Simulation summary

CuAu-ordered GaSb0.5As0.5
functional: r2SCAN with independent particles and HSE06's gap, where absorption reaches 1 per μm
photon energy at which the absorption coefficient reaches 1 μm⁻¹: 0.89 eV